Computed values

With HSE06, we obtain for hydrogen interstitial close to the amorphous HfO2/amorphous SiO2 interface (3.8 Å deep in the amorphous HfO2 measured from interface #1, number of bonds: 1 to O for charge +1 e, 3 to Hf for charge -1 e) (remark: one site in one model; a metastable level; this method missed its lab check; includes rebonding) a vertical level above valence band of amorphous HfO2 (charge 0 to -1) of 4.97 eV, a relaxation energy after the vertical transition (charge 0 to -1) of 3.12 eV, a vertical level above valence band of amorphous HfO2 (charge -1 to 0) of 0.14 eV, a relaxation energy after the vertical transition (charge -1 to 0) of 1.71 eV and a mass-weighted displacement ΔQ between the charge states (0/-1) of 6.1 amu^½ Å.